r2SCAN run on Mg impurity in a Σ13 [1̄11](431) symmetric tilt boundary of BCC Mo, substitutional solute on the Mo site, 3.95 atoms nm⁻² finished: smallest distance between two Mg atoms = 2.73 Å, nearest-neighbour Mg–Mo spacing (minimum) = 2.81 Å, Bader partial charge on the Mg solute = 1.53 e, Δδ_n (normal expansion, relative to clean GB) = 0.07 Å